| Crystal | Space group | System | Method | Remark | Result |
|---|---|---|---|---|---|
| a rearranged form of bare C54-TiSi2(001), after adsorbing 11.5 N per nm² | - | 1.57 nm² cell | r2SCAN+rVV10 | a rebuilt layer, which a real surface needn't reach | work function 4.53 eV; change in work function from the unmodified surface 0.03 eV |
| initially bare Rh(100), after adsorbing 10.5 N per nm² | - | 1.15 nm² cell | r2SCAN+rVV10 | a rebuilt layer, which a real surface needn't reach; its electronic state is in doubt; r2SCAN+rVV10's magnetism here may be an artefact; this method missed its lab check on level shifts | work function 5.58 eV; change in work function from the unmodified surface 0.38 eV |
| ZrSi2 | Cmcm, orthorhombic | free-standing 0.83 nm diameter [100] nanowire, Zr4Si8 per period, 12 atoms in total | RPBE on rescaled r2SCAN geometries | this method missed its lab check on elements' work functions; partly reconstructed from the ideal cut | work function 3.97 eV |
| initially bare Mo(100), after adsorbing 15.2 Br per nm² | - | 0.79 nm² cell | rev-vdW-DF2//r2SCAN+rVV10 | a rebuilt layer, which a real surface needn't reach; r2SCAN+rVV10 missed its lab check on level shifts; r2SCAN+rVV10's magnetism here may be an artefact | work function 5.74 eV; change in work function from the unmodified surface 1.38 eV |
| Al3Ir | P63/mmc | free-standing 1.07 nm thick (11-20) film, 5 atomic layers | r2SCAN | this method missed its lab check on elements' work functions | work function 4.64 eV |
| clean Al(100) surface after uptake of 6.3 Br atoms/nm² | - | surface unit cell of 1.27 nm² | r2SCAN+rVV10 | a rebuilt layer, which a real surface needn't reach; this method missed its lab check on level shifts | work function 5.59 eV; change in work function from the unmodified surface 1.17 eV |
| clean Ag(111) surface after uptake of 6.9 F atoms/nm² | - | surface unit cell of 0.86 nm² | RPBE//r2SCAN+rVV10 | r2SCAN+rVV10 missed its lab check on level shifts | work function 6.69 eV; change in work function from the unmodified surface 2.43 eV |
| Pt2Al3 | P-3m1, trigonal | free-standing 0.49 nm diameter [2-1-10] nanowire, Al3Pt2 per period, 5 atoms in total | RPBE on rescaled r2SCAN geometries | this method missed its lab check on elements' work functions; partly reconstructed from the ideal cut | work function 3.97 eV |
| Ti | P6_3/mmc, hexagonal | free-standing 1.78 nm thick (10-10) film, 14 atomic planes, both surfaces ending in Ti 0.85 Å above the adjacent plane as cut | PBEsol on rescaled r2SCAN geometries | this method missed its lab check on elements' work functions | work function 3.96 eV |
| OsSi | Pm-3m | free-standing 0.21 nm thick (110) film, 1 atomic layer | RPBE on rescaled r2SCAN geometries | this method missed its lab check on elements' work functions | work function 5.15 eV |
| NbAs | I4_1md, tetragonal | free-standing 0.69 nm thick (100) film, 4 atomic layers thick, top surface covered by an ordered chlorine overlayer at 2.4 atoms nm⁻² | r2SCAN | this method missed its lab check on elements' work functions | work function (mean of the top and bottom faces) 4.57 eV |
| HfN | Fm-3m | free-standing 1.12 nm thick (110) film, 7 atomic layers | PBEsol on rescaled r2SCAN geometries | this method missed its lab check on elements' work functions | work function 3.79 eV |